Computed values

HSE06 ΔSCF on r2SCAN geometries run on melt-quenched amorphous InGaZnO4 (quench rate 270 K/ps), Ga atom (neighbours O at 1.85, 1.87 and 1.93 Å; H at 1.57 Å; nearest metal Zn at 3.00 Å; 1.57 Å from the defect) at an O vacancy holding one H (charge -1; as H on metal; the missing O was bonded to 2 In, 1 Ga and 1 Zn; nearest metals In at 1.9 Å, Ga at 1.9 Å, Zn at 2.0 Å, In at 2.7 Å and Ga at 3.6 Å) (remark: not checked against measurements; a learned potential made the glass; it may ionize in a larger cell; metals trap two of the electrons, and in HSE06 such forms are almost never as stable as charge +1; without the cell's charged background, about 0.2 eV higher per unit of positive charge) finished: EB(Ga 2p) − ⟨EB(Ga 2p, defect-free film)⟩ = 0.01 eV